DFT results

Crystal	Symmetry	Functional	Result
SbTeCl	P6$_{3}$mc	r²SCAN+rVV10	band center ε_5p − E$_{VBM}$ of occupied Te states -2.41 eV; occupation n_3p per Cl atom 5.5; band center ε_3p − E$_{VBM}$ of occupied Cl states -3.16 eV
Na$_{2}$HgSnI$_{6}$	R3	r²SCAN+rVV10	band center ε_5p − E$_{VBM}$ of occupied I states -1.77 eV
Ca$_{5}$Sn$_{2}$As$_{6}$	Pbam	r²SCAN+rVV10	band center ε_4p − E$_{VBM}$ of occupied As states -2.27 eV
Ag$_{2}$NbV$_{2}$S$_{6}$	P$\bar{1}$	r²SCAN	band center ε_3p − E$_{VBM}$ of occupied S states -3.80 eV